Computed values

With VASP (r²SCAN), we obtain for Ga-doped Si (1.5×10¹³ cm⁻³) under +0.42% strain (remark: the next with an even envelope) a splitting to the next level of 31.0 meV.